Relaxed structures from a DFT study of As on Ga's site at the Ga core of the 30° Shockley partial in GaP (F-43m)

They can include metastable forms and reference structures, such as a clean host or a free molecule. Learned potentials proposed many of the starting structures, and made any amorphous part.

The defect in the dipole's cell (AsGa287P288), relaxed in r2SCAN:
576
Lattice="20.6184 -18.908 0.9328 19.5518 18.908 -0.8187 0 0 15.4207" pbc="T T T"
P 12.017 9.04 -0.338
Ga 27.626 9.857 -0.28
P 16.531 5.893 -0.173
Ga 25.433 6.696 -0.186
P 18.741 9.036 -0.155
P 25.415 9.047 -0.197
Ga 14.257 9.823 -0.226
P 14.282 12.196 -0.205
P 21.067 2.744 -0.062
Ga 16.581 3.531 -0.108
Ga 23.274 3.54 -0.081
P 23.222 5.896 -0.139
Ga 18.758 6.675 -0.14
Ga 20.968 9.824 -0.148
P 20.977 12.183 -0.116
Ga 16.529 12.967 -0.127
Ga 23.203 12.979 -0.144
P 23.239 15.334 -0.072
Ga 14.518 0.38 0.038
Ga 21.181 0.387 0.05
P 16.587 15.329 -0.046
Ga 18.835 16.131 -0.017
P 12.334 -0.412 0.105
Ga 12.433 -2.764 0.252
Ga 25.813 -2.758 0.252
P 28.169 -6.678 0.399
Ga 10.292 -5.926 0.418
P 10.258 -3.598 0.407
P 30.434 -3.456 0.418
Ga 30.407 -5.857 0.492
P 8.074 -6.714 0.569
Ga 5.91 -2.759 0.698
Ga 32.707 -2.706 0.835
P 6.017 -0.4 0.874
Ga 3.845 0.394 0.905
P 39.615 -0.408 1.069
Ga 37.426 0.401 1.122
P 32.893 -0.36 1.238
P 4.075 2.758 1.162
Ga 6.356 3.507 1.246
P 6.394 5.885 1.335
Ga 33.166 3.614 1.446
P 33.206 5.957 1.476
Ga 8.647 6.643 1.504
P 10.974 2.685 1.642
P 30.956 2.888 1.611
Ga 28.746 6.762 1.628
P 28.742 9.098 1.633
Ga 10.893 9.845 1.564
Ga 13.191 3.512 1.738
P 13.159 5.884 1.663
P 26.554 5.915 1.731
Ga 15.392 6.671 1.738
P 15.385 9.039 1.714
Ga 24.298 9.827 1.741
P 9.075 -0.543 1.798
P 17.718 2.746 1.842
Ga 26.595 3.559 1.796
P 19.881 5.889 1.796
Ga 22.101 6.679 1.789
P 22.079 9.035 1.777
Ga 17.62 9.819 1.769
P 17.64 12.183 1.801
P 24.297 12.177 1.771
Ga 19.874 12.973 1.821
P 28.898 -0.392 1.902
P 24.397 2.752 1.85
Ga 19.937 3.53 1.855
P 19.926 15.334 1.9
Ga 22.164 16.137 1.881
P 15.622 -0.397 2.006
P 22.316 -0.406 1.984
Ga 11.161 0.333 2.023
Ga 17.835 0.388 1.98
Ga 24.513 0.396 1.966
P 18.008 -16.141 2.118
Ga 20.242 -15.345 2.092
P 20.233 -3.546 2.108
Ga 15.752 -2.752 2.12
Ga 22.451 -2.764 2.118
P 20.3 -12.984 2.168
Ga 15.871 -12.171 2.222
Ga 22.538 -12.203 2.184
P 15.871 -9.821 2.24
P 22.553 -9.839 2.209
Ga 18.094 -9.04 2.203
P 18.069 -6.684 2.183
P 24.78 -6.698 2.227
Ga 13.6 -5.893 2.247
Ga 20.291 -5.904 2.175
P 13.545 -3.541 2.193
P 26.971 -3.543 2.211
Ga 30.956 0.627 2.239
Ga 24.792 -9.065 2.256
Ga 27.013 -5.91 2.299
Ga 29.195 -2.719 2.259
P 29.281 -9.875 2.399
Ga 11.41 -9.026 2.354
P 11.385 -6.677 2.359
Ga 9.16 -2.761 2.356
P 31.534 -6.674 2.451
Ga 6.961 -5.939 2.519
P 6.974 -3.604 2.589
Ga 33.786 -5.923 2.651
P 33.844 -3.557 2.734
Ga 36.112 -2.783 2.826
P 2.76 -0.402 2.848
Ga 7.25 0.365 2.835
Ga 0.563 0.399 2.906
P 36.344 -0.423 3.034
Ga 34.168 0.365 3.125
P 7.478 2.719 3.198
P 34.256 2.753 3.32
Ga 32.097 6.747 3.413
Ga 9.761 3.432 3.487
Ga 29.882 3.711 3.546
P 9.772 5.831 3.47
P 29.861 6.029 3.54
P 12.015 9.036 3.517
Ga 12.007 6.65 3.565
Ga 14.257 9.815 3.632
Ga 27.629 9.854 3.583
P 14.348 2.734 3.703
P 27.729 2.766 3.703
P 16.524 5.889 3.683
P 23.225 5.896 3.715
Ga 18.754 6.673 3.716
Ga 25.437 6.697 3.664
P 18.738 9.034 3.701
P 25.416 9.048 3.659
Ga 20.966 9.823 3.708
P 14.283 12.185 3.655
P 20.977 12.184 3.742
Ga 16.526 12.963 3.732
Ga 23.205 12.977 3.716
Ga 27.803 0.387 3.842
P 21.071 2.745 3.791
Ga 16.575 3.525 3.75
Ga 23.278 3.54 3.77
P 16.584 15.327 3.818
P 23.245 15.336 3.794
Ga 18.829 16.129 3.842
P 18.997 -0.401 3.905
P 25.616 -0.405 3.915
Ga 14.473 0.377 3.93
Ga 21.2 0.388 3.899
P 21.341 -16.14 4.011
Ga 23.59 -15.353 4.026
P 16.896 -3.545 4.042
Ga 19.106 -2.758 4.023
P 12.251 -0.416 4.027
Ga 16.914 -15.34 4.063
P 16.97 -12.98 4.129
P 23.649 -12.988 4.113
Ga 19.196 -12.193 4.102
P 19.206 -9.832 4.127
Ga 21.435 -9.052 4.131
P 21.416 -6.691 4.11
Ga 16.951 -5.899 4.108
Ga 23.645 -5.915 4.139
P 23.59 -3.554 4.065
Ga 12.427 -2.764 4.13
Ga 25.812 -2.759 4.101
Ga 25.897 -12.217 4.182
P 12.543 -9.823 4.247
P 25.919 -9.843 4.198
Ga 14.76 -9.035 4.174
P 14.735 -6.686 4.157
P 28.172 -6.676 4.25
P 30.439 -3.45 4.247
Ga 28.162 -9.062 4.3
Ga 10.269 -5.889 4.31
Ga 30.409 -5.847 4.34
P 10.22 -3.528 4.325
P 8.066 -6.713 4.432
Ga 5.928 -2.788 4.559
Ga 32.73 -2.744 4.658
P 6.102 -0.422 4.744
Ga 31.012 0.633 4.729
Ga 3.896 0.393 4.794
P 39.606 -0.41 4.928
Ga 37.421 0.402 4.985
P 4.079 2.76 5.024
P 33.056 -0.415 5.052
Ga 6.345 3.532 5.103
P 6.39 5.9 5.192
Ga 33.194 3.628 5.256
P 33.216 5.967 5.315
P 30.998 2.88 5.419
Ga 8.645 6.648 5.36
Ga 10.892 9.845 5.418
P 10.936 2.661 5.51
P 13.147 5.866 5.521
Ga 28.749 6.754 5.487
P 28.745 9.087 5.497
Ga 13.182 3.49 5.598
Ga 26.597 3.559 5.61
P 19.884 5.891 5.649
P 26.555 5.914 5.584
Ga 15.385 6.661 5.596
Ga 22.102 6.678 5.641
P 15.379 9.03 5.574
P 22.078 9.033 5.632
Ga 17.616 9.813 5.626
Ga 24.297 9.821 5.597
P 24.291 12.17 5.632
P 17.728 2.746 5.693
P 24.401 2.751 5.703
Ga 19.943 3.533 5.706
P 17.635 12.178 5.659
Ga 19.869 12.969 5.678
Ga 22.15 16.136 5.74
P 15.688 -0.408 5.825
P 22.32 -0.405 5.849
P 29.075 -0.34 5.75
Ga 17.881 0.39 5.815
Ga 24.517 0.394 5.827
P 19.916 15.331 5.758
Ga 20.243 -15.342 5.949
P 18.01 -16.139 5.972
P 20.301 -12.981 6.023
Ga 22.538 -12.197 6.04
P 18.072 -6.683 6.038
Ga 20.294 -5.903 6.029
P 13.583 -3.57 6.028
P 20.237 -3.545 5.964
Ga 15.781 -2.764 5.966
Ga 22.455 -2.763 5.972
Ga 11.17 0.339 6.021
Ga 15.881 -12.167 6.067
P 15.876 -9.818 6.092
P 22.556 -9.833 6.064
Ga 24.794 -9.058 6.114
Ga 18.098 -9.038 6.056
P 24.788 -6.688 6.083
Ga 13.622 -5.921 6.092
Ga 27.023 -5.898 6.149
P 26.995 -3.525 6.057
Ga 29.225 -2.687 6.088
Ga 11.425 -9.071 6.185
P 11.416 -6.736 6.178
P 29.28 -9.872 6.255
P 31.53 -6.675 6.302
Ga 6.959 -5.963 6.388
Ga 9.168 -2.89 6.367
Ga 33.784 -5.933 6.508
P 6.952 -3.623 6.474
P 33.837 -3.565 6.589
Ga 36.099 -2.779 6.685
P 2.729 -0.402 6.694
Ga 0.538 0.402 6.755
Ga 7.068 0.384 6.76
P 36.306 -0.413 6.903
Ga 34.139 0.437 6.952
P 9.161 -0.607 7.08
P 7.457 2.723 7.05
P 34.258 2.793 7.164
Ga 29.874 3.637 7.338
P 9.765 5.834 7.327
Ga 32.103 6.737 7.256
Ga 9.758 3.44 7.363
P 29.88 5.972 7.387
Ga 12.005 6.65 7.422
P 12.012 9.037 7.372
Ga 27.627 9.832 7.444
P 27.711 2.786 7.55
P 16.531 5.894 7.538
Ga 25.433 6.691 7.514
P 25.412 9.039 7.514
Ga 14.254 9.816 7.491
P 14.277 12.19 7.516
Ga 27.878 0.439 7.628
P 14.373 2.734 7.555
P 21.07 2.744 7.645
Ga 16.592 3.534 7.601
Ga 23.275 3.54 7.618
P 23.222 5.895 7.57
Ga 18.759 6.675 7.57
P 18.738 9.034 7.557
Ga 20.965 9.82 7.564
P 20.97 12.178 7.598
Ga 16.522 12.965 7.588
Ga 23.195 12.967 7.575
P 16.574 15.331 7.675
P 23.215 15.322 7.651
Ga 18.821 16.13 7.701
P 12.473 -0.452 7.829
P 18.996 -0.4 7.767
P 25.684 -0.396 7.757
Ga 14.626 0.385 7.751
Ga 21.199 0.387 7.758
P 21.334 -16.139 7.87
Ga 23.585 -15.351 7.889
Ga 16.929 -15.329 7.916
P 16.903 -3.548 7.901
P 23.603 -3.544 7.92
Ga 19.112 -2.758 7.879
Ga 25.83 -2.755 7.946
P 16.971 -12.972 7.984
P 23.644 -12.986 7.969
Ga 19.199 -12.187 7.958
Ga 25.894 -12.221 8.048
P 19.208 -9.827 7.983
Ga 14.761 -9.045 8.029
Ga 21.438 -9.047 7.988
P 14.739 -6.695 8.016
P 21.421 -6.685 7.966
Ga 16.954 -5.903 7.965
Ga 23.652 -5.908 7.994
Ga 12.495 -2.817 7.972
P 12.542 -9.834 8.104
P 25.917 -9.846 8.058
P 28.166 -6.679 8.105
Ga 10.325 -6.06 8.148
P 30.42 -3.466 8.098
Ga 28.159 -9.066 8.157
Ga 30.404 -5.865 8.195
P 10.349 -3.752 8.157
P 8.076 -6.74 8.291
Ga 5.877 -2.783 8.425
Ga 32.691 -2.781 8.501
P 5.924 -0.418 8.627
Ga 3.772 0.408 8.67
P 32.945 -0.407 8.825
P 39.582 -0.407 8.788
Ga 37.393 0.404 8.846
P 4.062 2.763 8.888
Ga 6.347 3.506 8.983
Ga 33.218 3.645 9.112
P 6.389 5.882 9.056
Ga 30.965 0.637 9.219
P 33.209 5.975 9.174
Ga 8.643 6.643 9.224
P 10.989 2.681 9.346
P 30.991 2.913 9.285
Ga 28.761 6.72 9.336
Ga 10.891 9.842 9.276
P 9.225 -0.62 9.365
Ga 13.212 3.514 9.448
P 13.161 5.883 9.373
P 26.554 5.918 9.437
P 15.383 9.037 9.429
P 28.754 9.06 9.352
P 17.731 2.747 9.55
Ga 26.577 3.571 9.466
P 19.885 5.892 9.505
Ga 15.395 6.671 9.451
Ga 22.103 6.681 9.496
P 22.081 9.035 9.487
Ga 17.618 9.817 9.481
Ga 24.301 9.824 9.451
P 17.633 12.179 9.514
P 24.301 12.175 9.483
Ga 19.866 12.968 9.535
P 28.976 -0.393 9.646
P 24.393 2.75 9.552
Ga 19.945 3.535 9.561
P 19.907 15.327 9.614
Ga 22.136 16.132 9.601
P 15.699 -0.407 9.709
P 22.337 -0.403 9.697
Ga 11.324 0.348 9.7
Ga 17.888 0.391 9.687
Ga 24.541 0.395 9.666
P 18.002 -16.138 9.834
Ga 20.238 -15.341 9.81
P 20.241 -3.542 9.821
Ga 15.792 -2.765 9.827
Ga 22.461 -2.761 9.827
P 20.296 -12.98 9.881
Ga 15.882 -12.167 9.925
Ga 22.535 -12.198 9.899
P 22.553 -9.833 9.921
Ga 18.097 -9.038 9.913
P 18.073 -6.683 9.897
P 24.784 -6.69 9.941
Ga 20.296 -5.901 9.886
P 13.598 -3.578 9.903
P 26.985 -3.533 9.918
P 15.874 -9.819 9.952
Ga 24.792 -9.06 9.973
Ga 13.627 -5.93 9.955
Ga 27.02 -5.908 10.008
Ga 9.216 -2.908 10.033
Ga 29.226 -2.753 9.969
P 29.277 -9.875 10.111
Ga 11.434 -9.099 10.062
P 11.432 -6.771 10.071
P 31.526 -6.675 10.161
Ga 6.969 -5.944 10.235
P 6.981 -3.601 10.3
Ga 33.775 -5.92 10.367
P 33.813 -3.538 10.452
Ga 36.083 -2.777 10.539
Ga 7.241 0.317 10.511
P 2.674 -0.409 10.569
Ga 0.502 0.405 10.623
P 36.224 -0.403 10.754
Ga 34.043 0.459 10.804
P 7.517 2.674 10.895
P 34.234 2.803 11.031
Ga 32.103 6.722 11.134
Ga 9.796 3.423 11.217
Ga 29.838 3.622 11.227
P 9.777 5.824 11.176
P 12.014 9.038 11.227
P 29.879 5.956 11.258
Ga 12.011 6.652 11.277
Ga 14.254 9.822 11.345
Ga 27.632 9.845 11.289
P 14.368 2.739 11.411
P 27.677 2.795 11.404
P 16.532 5.893 11.393
P 23.224 5.897 11.424
Ga 18.759 6.675 11.425
Ga 25.434 6.696 11.373
P 18.741 9.035 11.411
P 25.417 9.045 11.368
Ga 20.968 9.823 11.419
P 14.275 12.198 11.369
Ga 16.521 12.968 11.441
Ga 23.203 12.976 11.425
Ga 27.827 0.462 11.519
P 21.071 2.745 11.501
Ga 16.589 3.531 11.457
Ga 23.275 3.542 11.476
P 20.978 12.181 11.45
P 16.569 15.333 11.524
P 23.241 15.33 11.493
P 19.002 -0.401 11.628
P 25.657 -0.399 11.623
Ga 14.546 0.382 11.602
Ga 21.203 0.389 11.609
Ga 18.814 16.131 11.554
P 21.328 -16.138 11.729
Ga 19.111 -2.758 11.738
P 12.363 -0.426 11.671
Ga 16.921 -15.33 11.777
Ga 23.581 -15.348 11.753
P 16.961 -12.973 11.845
P 23.642 -12.984 11.827
Ga 19.193 -12.188 11.817
P 19.203 -9.828 11.841
Ga 21.434 -9.047 11.845
P 21.418 -6.685 11.824
Ga 16.952 -5.904 11.825
P 16.902 -3.548 11.766
P 23.598 -3.544 11.779
Ga 12.46 -2.784 11.811
Ga 25.825 -2.757 11.811
Ga 25.896 -12.227 11.908
P 25.918 -9.85 11.913
Ga 14.759 -9.048 11.893
P 14.739 -6.698 11.882
Ga 23.649 -5.909 11.853
P 12.544 -9.85 11.98
Ga 28.159 -9.067 12.015
P 28.165 -6.679 11.964
Ga 10.304 -5.961 11.984
P 10.286 -3.628 11.975
P 30.415 -3.47 11.976
P 8.079 -6.722 12.138
Ga 30.405 -5.874 12.06
Ga 5.912 -2.759 12.266
Ga 32.672 -2.745 12.381
P 6.026 -0.406 12.424
Ga 3.849 0.387 12.475
P 39.548 -0.406 12.641
P 32.876 -0.341 12.743
Ga 37.359 0.408 12.698
P 4.081 2.751 12.73
Ga 6.373 3.47 12.825
P 6.401 5.86 12.9
Ga 33.189 3.604 13.01
P 33.19 5.946 13.051
Ga 8.649 6.636 13.072
Ga 10.893 9.842 13.131
P 9.075 -0.558 13.212
P 10.982 2.678 13.209
P 30.938 2.867 13.161
P 13.161 5.883 13.228
Ga 28.751 6.739 13.195
P 28.747 9.078 13.2
Ga 13.199 3.51 13.305
P 26.551 5.918 13.296
Ga 15.394 6.671 13.305
P 15.385 9.039 13.281
P 22.081 9.035 13.342
Ga 17.621 9.819 13.334
Ga 24.3 9.828 13.306
P 24.302 12.178 13.336
P 17.726 2.747 13.406
P 24.388 2.751 13.412
Ga 19.942 3.533 13.418
Ga 26.577 3.569 13.356
P 19.885 5.891 13.36
Ga 22.103 6.68 13.353
P 17.638 12.182 13.364
Ga 19.872 12.972 13.385
Ga 22.155 16.136 13.442
P 28.964 -0.343 13.462
Ga 17.863 0.39 13.535
Ga 24.506 0.396 13.529
P 19.92 15.332 13.459
P 15.663 -0.401 13.552
P 22.31 -0.406 13.555
Ga 11.162 0.318 13.573
P 17.992 -16.137 13.69
Ga 20.232 -15.341 13.664
P 20.294 -12.98 13.736
Ga 20.288 -5.905 13.744
P 20.232 -3.546 13.681
Ga 15.768 -2.757 13.68
Ga 22.45 -2.764 13.686
Ga 15.867 -12.181 13.791
Ga 22.534 -12.195 13.754
P 15.864 -9.828 13.815
P 22.555 -9.83 13.776
Ga 24.795 -9.056 13.826
Ga 18.089 -9.044 13.773
P 18.066 -6.687 13.757
P 24.79 -6.684 13.796
Ga 13.612 -5.906 13.807
P 13.568 -3.554 13.751
P 26.992 -3.512 13.779
Ga 29.237 -2.728 13.85
Ga 11.421 -9.06 13.912
P 11.408 -6.722 13.908
Ga 27.027 -5.896 13.868
Ga 9.173 -2.761 13.907
As 31.04 0.646 13.87
P 29.281 -9.879 13.964
P 31.53 -6.676 14.021
Ga 6.966 -5.929 14.086
Ga 33.776 -5.906 14.22
P 6.978 -3.594 14.156
P 33.814 -3.525 14.311
Ga 36.092 -2.777 14.396
P 2.718 -0.404 14.388
Ga 7.303 0.312 14.43
Ga 0.534 0.402 14.451
P 36.262 -0.412 14.618
Ga 34.078 0.41 14.747
P 7.506 2.687 14.772
P 34.234 2.776 14.911
P 9.778 5.832 15.033
Ga 32.09 6.746 15.001
Ga 9.78 3.433 15.065
Ga 29.851 3.657 15.145
P 29.865 5.988 15.108
Ga 12.011 6.655 15.13
P 14.361 2.74 15.267
P 27.692 2.777 15.273
Ga 27.802 0.422 15.406
P 18.972 -0.399 15.486
P 25.623 -0.403 15.464
P 21.337 -16.14 15.573
Ga 23.591 -15.353 15.591
Ga 16.91 -15.336 15.637
P 23.591 -3.551 15.631
P 16.882 -3.54 15.62
Ga 19.096 -2.757 15.594
P 16.962 -12.979 15.703
P 23.648 -12.988 15.676
Ga 19.192 -12.193 15.672
Ga 25.902 -12.23 15.746
P 19.204 -9.833 15.695
Ga 21.434 -9.051 15.699
Ga 14.751 -9.033 15.749
P 14.723 -6.681 15.736
P 21.416 -6.69 15.677
Ga 16.941 -5.896 15.681
Ga 23.646 -5.913 15.706
P 25.921 -9.852 15.762
P 12.53 -9.816 15.834
Ga 28.162 -9.066 15.866
